Simulation summary

PET-OMat-S (machine-learned potential) predicts that Eu₃Zn₆Al₃SiGe₂ in C2 has a volume of 19.5 Å3/atom.